According to PBEsol at r2SCAN's lattice, C on Si's site next to interstitial H in diamond cubic Si [Fd-3m] (charge 0, C3v symmetry, local vibrational mode: the 2nd highest of 4, a bend or wag of H across its bond to C, 2-fold degenerate) has a harmonic wavenumber (64-site cell, one k-point) of 898 cm-1.
At the r2SCAN+rVV10 level, the band of the rock of CH3 bonded to Si (mixed with the antisymmetric Si-C stretch of CH3 bonded to Si; the 3rd highest in wavenumber of 3 such; 3 modes per cell) at the reacting site after the step O-H* + SiMe3(NMe2) → O-SiMe3* + HNMe2 on dried amorphous SiO2, with strained, exposed Si and 1.4 free OH per nm² (1.5 nm² cell) (remark: such values missed their lab check in r2SCAN+rVV10; one small patch, and a learned potential made the glass; the product may have lower forms) shows a harmonic wavenumber (intensity-weighted mean) of 693 cm-1 and a harmonic wavenumber with D in place of H of 544 cm-1.